DFT results

- silanol-terminated SiO2(101) in the α-cristobalite structure, αOH = 4.9 OH/nm² (single silanols only), reaction O-H* + Co(iPr-amd)2 → O-Co(iPr-amd)* + HiPr-amd (first ligand exchange; iPr-amd = N,N'-diisopropylacetamidinato), 1.63 nm² supercell: r²SCAN+rVV10 Bader charge of the reacting O atom at the transition state -1.51 e, Bader charge of the reacting H atom at the transition state 0.62 e, Bader charge of the reacting Co atom at the transition state 1.22 e
- hydroxylated monoclinic HfO2(001), with 7.6 bridging OH per nm², reaction O-H* + O-ZnEt* → (O)2Zn* + C2H6 (later ligand exchange; following O-H* + ZnEt2 → O-ZnEt* + C2H6; the grafted Zn is bonded to two O and one OH of the surface), 1.06 nm² cell: r²SCAN+rVV10 (remark: charges from the smooth valence density) Bader charge of the reacting O atom at the transition state -1.27 e, Bader charge of the reacting H atom at the transition state 0.40 e, Bader charge of the reacting Zn atom at the transition state 1.18 e, Bader charge of the reacting C atom at the transition state -0.33 e